Simulation summary

- Ti2MnCo3 (space group P-3m1, no. 164): DFT-r2SCAN average volume of titanium atoms by Bader partitioning 9.6 Å3, average volume of manganese atoms by Bader partitioning 12.0 Å3, average volume of cobalt atoms by Bader partitioning 15.2 Å3
- SrLaIn2 (space group P21/m, no. 11): DFT-r2SCAN bare intraband plasma frequency ħω_p 1.99 eV, lowest principal unscreened plasma frequency 1.12 eV, lowest volume plasmon energy E_p 10.94 eV, total solar absorptance of an opaque surface 50 %, visible light transmittance of a 10 nm film 31 %, hyperbolic window width 0.00 eV
- In2RhS4 (space group Imma, no. 74): DFT-HSE06 bandgap calculated with spin–orbit coupling (SOC) 0.00 eV
- BiGaTi2S6 (space group P21/m, no. 11): DFT-r2SCAN bismuth electric field gradient (V_zz) 21.4 ×10²¹ V/m², electric field gradient asymmetry η at the bismuth nucleus 0.89, absolute value of the nuclear quadrupole coupling constant of bismuth 218 MHz, position of the highest-frequency peak in the bismuth NQR spectrum 33.9 MHz, gallium electric field gradient (V_zz) 2.94 ×10²¹ V/m², electric field gradient asymmetry η at the gallium nucleus 0.45
- C13H16O2 (space group P21, no. 4): r²SCAN+rVV10 average volume of carbon atoms by Bader partitioning 8.2 Å3, average volume of hydrogen atoms by Bader partitioning 6.8 Å3, average volume of oxygen atoms by Bader partitioning 16.6 Å3
- Au7In2SnSb2 (space group C2/m, no. 12): DFT-r2SCAN cell volume per atom 23 A^3/atom
- ScHf2Fe4Ge4 (space group Immm, no. 71): DFT-r2SCAN 3d-projected electron count per Sc site in the occupied bands 1.9, barycentre of the filled part of the Sc 3d band referenced to the Fermi energy -2.19 eV, 5d-projected electron count per Hf site in the occupied bands 3.2, barycentre of the filled part of the Hf 5d band referenced to the Fermi energy -2.72 eV, 3d-projected electron count per Fe site in the occupied bands 6.8, barycentre of the filled part of the Fe 3d band referenced to the Fermi energy -2.55 eV
- ThZn2 (space group P6/mmm, no. 191): DFT-r2SCAN 6d-projected electron count per Th site in the occupied bands 3.7, barycentre of the filled part of the Th 6d band referenced to the Fermi energy -1.94 eV, 5f-projected electron count per Th site in the occupied bands 0.5, barycentre of the filled part of the Th 5f band referenced to the Fermi energy -1.18 eV, 3d-projected electron count per Zn site in the occupied bands 9.9, barycentre of the filled part of the Zn 3d band referenced to the Fermi energy -7.29 eV